Experiment gives unstrained AuAl (phase not stated) a band gap of 0 eV (metallic, no gap). At the DFT-LDA level, cubic AuAl (Fd$\bar{3}$m) (on the lattice of LiAl) shows a computed band gap of 0.0 eV.
According to GGA-PBEsol, rhombohedral TiTaCSi (R3m) has a ΔE$_{f}$ of -0.6 eV atom⁻¹.
At the GGA-PBE level, an ultrathin sheet of Sb$_{2}$Se$_{3}$ shows an in-plane ⟨Y$_{2D}$⟩ of 66.03 N/m.
At the optB88-vdW level, a sheet of BiSbS3 (+0.8% biaxial strain in its plane) shows a computed band gap of 0.8 eV.